Simulation summary

compound, symmetry, case, method, remark, result
Ni2CuSn, I4/mmm, -, r2SCAN meta-GGA, -, D_calc 9.620 g/cm3; ⟨d_NN⟩ 2.595 angstrom; cell parameter a 3.862 angstrom; c-axis length 6.935 angstrom; average Sn-site bond length (12 nearest neighbors) 2.640 angstrom
Ga7As4Sb3, R3m, under 8 GPa pressure, DFT (PBEsol), -, lowest optical phonon frequency at Γ (imaginary shown as negative) 26.39 cm-1
Mg2HgZn2Te5, R3m, under 1 GPa pressure, PET-OMAD-S (machine-learned potential), without LO-TO splitting, maximum zone-center phonon frequency (no LO-TO splitting) 286 cm-1
InGa2P3, I-4m2, under 8 GPa pressure, GFN1-xTB (tight binding), without LO-TO splitting, maximum zone-center phonon frequency (no LO-TO splitting) 400 cm-1